At the r2SCAN level, Bi2Ge2MnPt7 [I4/mmm, #139] shows a bulk modulus K of 133 GPa. According to r2SCAN, YRuPdSi2 [I-4m2] has a bulk modulus K of 158 GPa. According to r2SCAN, Ni9V2Zn [P4/mmm, #123] has a bulk modulus K of 224 GPa. According to r²SCAN+rVV10, CaSe2 [Pa-3, #205] has a bulk modulus K of 43 GPa. According to r²SCAN+rVV10, F6InScSn [P3m1, #156] has a bulk modulus K of 22 GPa. At the r2SCAN level, CuNi6Ti [P4/mmm, #123] shows a bulk modulus K of 208 GPa. At the r2SCAN level, CaMgSc [P4/nmm, #129] shows a bulk modulus K of 32 GPa. At the r²SCAN+rVV10 level, C5H11Cl2N3 [P21, #4] shows a bulk modulus K of 17 GPa.